Simulation summary

crystal & system & functional & remark & result \\
\hline
InGaZnO$_{4}$ in a low-density amorphous state at 5.53 g/cm³ & O atom (bonded to 1 In, 1 Ga and 1 Zn; 2.57 Å from the defect) at an O vacancy holding two H (charge 0; as two H on metals; the missing O was bonded to 3 In and 1 Ga; nearest metals Ga at 1.9 Å, In at 2.3 Å, In at 2.4 Å, In at 2.8 Å and In at 3.6 Å) & DFT (r2SCAN) & not checked against measurements; a learned potential made the glass; includes a lasting rearrangement of the glass; with the core hole its sign may differ & initial-state oxygen 1s core-electron binding energy minus its mean value in the film without defects -0.37 eV; initial-state O 1s core-level binding energy shift relative to the same atom in the defect-free structure 0.06 eV \\
amorphous In-Zn oxide (In:Zn = 1:3) & O atom (bonded to 4 Zn; 2.66 Å from the defect) at interstitial H (charge -1; as H on metal; nearest metals Zn at 1.7 Å, Zn at 1.7 Å, In at 2.6 Å, Zn at 2.8 Å and Zn at 3.0 Å) & DFT (r2SCAN) & not checked against measurements; a learned potential made the glass; usually not the lowest form at this charge; includes a lasting rearrangement of the glass; without the cell's charged background, about 0.2 eV higher per unit of positive charge; with the core hole its sign may differ & initial-state oxygen 1s core-electron binding energy minus its mean value in the film without defects -0.38 eV; initial-state O 1s core-level binding energy shift relative to the same atom in the defect-free structure -0.02 eV \\
amorphous In-Ga-Zn oxide (In:Ga:Zn = 2:1:1) & O atom (bonded to 2 In, 1 Ga and 1 Zn; 2.79 Å from the defect) at an O vacancy holding one H (charge -1; as H on metal; the missing O was bonded to 1 In, 1 Ga and 1 Zn; nearest metals In at 2.2 Å, In at 2.6 Å, Ga at 3.3 Å, Zn at 3.6 Å and Ga at 3.8 Å) & DFT (r2SCAN) & not checked against measurements; a learned potential made the glass; it may ionize in a larger cell; metals trap two of the electrons, and in HSE06 such forms are almost never as stable as charge +1; includes a lasting rearrangement of the glass; without the cell's charged background, about 0.2 eV higher per unit of positive charge; with the core hole its sign may differ & initial-state oxygen 1s core-electron binding energy minus its mean value in the film without defects 0.21 eV; initial-state O 1s core-level binding energy shift relative to the same atom in the defect-free structure 0.01 eV \\
amorphous 4:2:3 indium-gallium-zinc oxide & O atom (bonded to 2 In, 1 Ga and 1 Zn; 2.27 Å from the defect) at an O vacancy (charge +2; the missing O was bonded to 2 In, 1 Ga and 1 Zn; nearest metals Zn at 2.0 Å, In at 2.2 Å, Ga at 2.3 Å, In at 2.6 Å and Zn at 3.1 Å) & DFT (r2SCAN) & not checked against measurements; a learned potential made the glass; without the cell's charged background, about 0.2 eV higher per unit of positive charge; with the core hole its sign may differ & initial-state oxygen 1s core-electron binding energy minus its mean value in the film without defects 0.20 eV; initial-state O 1s core-level binding energy shift relative to the same atom in the defect-free structure 0.39 eV \\
amorphous In-Ga-Zn oxide (In:Ga:Zn = 3:1:2) & O atom (bonded to 2 In and 1 Zn; to 3 In and 1 Zn without the defect; 2.61 Å from the defect) at an O vacancy holding two H (charge 0; as two H on metals; the missing O was bonded to 2 In and 1 Ga; nearest metals Ga at 1.8 Å, In at 2.1 Å, In at 2.4 Å, Ga at 3.4 Å and Zn at 3.5 Å) & DFT (r2SCAN) & not checked against measurements; a learned potential made the glass; with the core hole its sign may differ & initial-state oxygen 1s core-electron binding energy minus its mean value in the film without defects -0.77 eV; initial-state O 1s core-level binding energy shift relative to the same atom in the defect-free structure -0.07 eV \\
amorphous 1:3:6 indium-gallium-zinc oxide & O atom (bonded to 1 Ga and 2 Zn; 3.16 Å from the defect) at an O vacancy (charge 0; the missing O was bonded to 1 Ga and 3 Zn; nearest metals Zn at 2.1 Å, Zn at 2.1 Å, Zn at 2.5 Å, Ga at 2.6 Å and Ga at 3.1 Å) & DFT (r2SCAN) & not checked against measurements; a learned potential made the glass; with the core hole its sign may differ & initial-state oxygen 1s core-electron binding energy minus its mean value in the film without defects 0.17 eV; initial-state O 1s core-level binding energy shift relative to the same atom in the defect-free structure -0.17 eV \\
amorphous In-Ga-Zn oxide (In:Ga:Zn = 4:1:1) & O atom (bonded to 3 In and 1 Zn; 3.13 Å from the defect) at interstitial H (charge -1; as a hydroxyl; nearest metals In at 2.3 Å, Zn at 2.4 Å, In at 2.6 Å, In at 2.7 Å and In at 3.4 Å) & DFT (r2SCAN) & not checked against measurements; a learned potential made the glass; it may ionize in a larger cell; metals trap two of the electrons, and in HSE06 such forms are almost never as stable as charge +1; includes a lasting rearrangement of the glass; without the cell's charged background, about 0.2 eV higher per unit of positive charge; with the core hole its sign may differ & initial-state oxygen 1s core-electron binding energy minus its mean value in the film without defects -0.22 eV; initial-state O 1s core-level binding energy shift relative to the same atom in the defect-free structure -0.06 eV \\
amorphous 2:1:2 indium-gallium-zinc oxide & O atom (bonded to 2 In, 1 Ga and 1 Zn; 2.60 Å from the defect) at an O vacancy (charge 0; the missing O was bonded to 1 In, 1 Ga and 2 Zn; nearest metals Zn at 1.6 Å, Ga at 1.8 Å, Zn at 1.8 Å, In at 2.9 Å and Zn at 3.4 Å) & DFT (r2SCAN) & not checked against measurements; a learned potential made the glass; with the core hole its sign may differ & initial-state oxygen 1s core-electron binding energy minus its mean value in the film without defects 0.04 eV; initial-state O 1s core-level binding energy shift relative to the same atom in the defect-free structure 0.09 eV \\
amorphous 5:1:3 indium-gallium-zinc oxide & O atom (bonded to 2 In and 2 Zn; 3.32 Å from the defect) at an O vacancy (charge +2; the missing O was bonded to 2 In and 1 Zn; nearest metals Zn at 2.0 Å, In at 2.4 Å, In at 2.5 Å, In at 3.4 Å and In at 3.5 Å) & DFT (r2SCAN) & not checked against measurements; a learned potential made the glass; without the cell's charged background, about 0.2 eV higher per unit of positive charge; with the core hole its sign may differ & initial-state oxygen 1s core-electron binding energy minus its mean value in the film without defects 0.31 eV; initial-state O 1s core-level binding energy shift relative to the same atom in the defect-free structure -0.01 eV \\
amorphous 5:1:6 indium-gallium-zinc oxide & O atom (bonded to 1 In and 3 Zn; to 2 In and 2 Zn without the defect; 2.62 Å from the defect) at an O vacancy (charge +2; the missing O was bonded to 1 In and 3 Zn; nearest metals Zn at 1.8 Å, Zn at 2.4 Å, Zn at 2.5 Å, Zn at 2.9 Å and In at 3.2 Å) & DFT (r2SCAN) & not checked against measurements; a learned potential made the glass; without the cell's charged background, about 0.2 eV higher per unit of positive charge; with the core hole its sign may differ & initial-state oxygen 1s core-electron binding energy minus its mean value in the film without defects 0.39 eV; initial-state O 1s core-level binding energy shift relative to the same atom in the defect-free structure -0.05 eV \\
amorphous In-Ga oxide (In:Ga = 3:1) & O atom (bonded to 4 In; 2.67 Å from the defect) at interstitial H (charge +1; as a hydroxyl; nearest metals In at 2.5 Å, In at 2.6 Å, In at 2.8 Å, In at 2.9 Å and In at 2.9 Å) & DFT (r2SCAN) & not checked against measurements; a learned potential made the glass; without the cell's charged background, about 0.2 eV higher per unit of positive charge; with the core hole its sign may differ & initial-state oxygen 1s core-electron binding energy minus its mean value in the film without defects -0.02 eV; initial-state O 1s core-level binding energy shift relative to the same atom in the defect-free structure 0.11 eV \\
amorphous 1:2:1 indium-gallium-zinc oxide & O atom (bonded to 2 In, 1 Ga and 1 Zn; 3.56 Å from the defect) at interstitial H (charge -1; as H on metal; nearest metals Zn at 1.5 Å, Ga at 2.1 Å, In at 3.3 Å, Zn at 3.4 Å and Ga at 3.5 Å) & DFT (r2SCAN) & not checked against measurements; a learned potential made the glass; usually not the lowest form at this charge; includes a lasting rearrangement of the glass; without the cell's charged background, about 0.2 eV higher per unit of positive charge; with the core hole its sign may differ & initial-state oxygen 1s core-electron binding energy minus its mean value in the film without defects 0.40 eV; initial-state O 1s core-level binding energy shift relative to the same atom in the defect-free structure -0.01 eV \\
amorphous 1:3:2 indium-gallium-zinc oxide & O atom (neighbours Ga at 1.87 Å (which has 4 O), Ga at 1.88 Å (4 O), Ga at 2.04 Å (5 O)), defect-free, quenched sample 2 & DFT (r2SCAN) & not checked against measurements; a learned potential made the glass & initial-state oxygen 1s core-electron binding energy minus its mean value in the film without defects 0.54 eV \\
amorphous 1:1:2 indium-gallium-zinc oxide & O atom (bonded to 3 Zn; to 4 Zn without the defect; 2.59 Å from the defect) at an O vacancy holding one H (charge +1; as H on metal; the missing O was bonded to 1 In, 1 Ga and 2 Zn; nearest metals Zn at 1.9 Å, Ga at 1.9 Å, In at 2.2 Å, Zn at 2.4 Å and In at 3.4 Å) & DFT (r2SCAN) & not checked against measurements; a learned potential made the glass; without the cell's charged background, about 0.2 eV higher per unit of positive charge; with the core hole its sign may differ & initial-state oxygen 1s core-electron binding energy minus its mean value in the film without defects 0.17 eV; initial-state O 1s core-level binding energy shift relative to the same atom in the defect-free structure 0.21 eV \\